{"formula": "Sn2Si8GeC", "sg": "Cm", "xc": "PET-OMat-S (machine-learned potential)", "longitudinal sound speed in the polycrystalline material [km s⁻¹]": 6.373, "S-wave velocity of the polycrystalline material [km s⁻¹]": 3.729, "elastic Debye temperature θD [K]": 446.4}
{"formula": "YGaH6", "sg": "R-3m", "xc": "DFT-PBEsol", "mean atomic volume [A^3/atom]": 8.3}
{"formula": "Mo3S2Se4", "sg": "P-3m1", "xc": "r²SCAN+rVV10", "remark": "without LO-TO splitting", "highest phonon wavenumber at q = 0 (without LO–TO splitting) [cm⁻¹]": 394}
{"formula": "CuAuCaSi₂", "sg": "I4̄m2, #119", "xc": "hybrid DFT (HSE06)", "mean density of states in a window of roughly ±0.2 eV centred on EF [states/eV per atom]": 0.252, "Hill-averaged shear modulus GH [GPa]": 49.05, "Young's modulus E in the Hill approximation [GPa]": 126.2, "C11 [GPa]": 168.0, "C12 [GPa]": 37.80, "C13 [GPa]": 73.47}
{"formula": "SmSb₂O₄Br", "sg": "P4/mmm, #123", "xc": "MACE-MPA-0 (machine-learned potential)", "ΔEf [eV atom⁻¹]": -2.10}
{"formula": "TiNbMoZn", "sg": "P4mm", "xc": "DFT (r2SCAN)", "mean atomic volume [A^3/atom]": 16.0}
{"formula": "AgIr₂", "sg": "I4/mmm, #139", "xc": "DFT-PBEsol", "mean density of states in a window of roughly ±0.2 eV centred on EF [states/eV per atom]": 0.868, "mean Fermi velocity ⟨vF⟩ [10⁵ m/s]": 3.655, "direction-averaged Drude plasma frequency [eV]": 5.085, "ab-plane unscreened plasma frequency [eV]": 5.346, "unscreened plasma frequency along c [eV]": 4.517, "mean ρ0 × λ over crystal directions [10⁻¹⁶ Ω m²]": 9.340}
{"formula": "Ga₃AlP₂Sb₂", "sg": "C2, #5", "case": "-2% (100) biaxial strain", "xc": "CAM-B3LYP", "theoretical lowest direct bandgap [eV]": 4.395}